DFT results

HSE06 hybrid DFT gives an O vacancy with added N near the interface of amorphous HfO2 on amorphous InGaZn4O7 (2.7 Å into the amorphous InGaZn4O7 from interface 1) (remark: one site in one model; a metastable level; the glass itself may hold the carrier; includes a wider rearrangement of the stack; this method missed its lab check) a Fermi level above the amorphous InGaZn4O7 VBM at which charge states +2 and +1 have equal formation energy of 2.15 eV.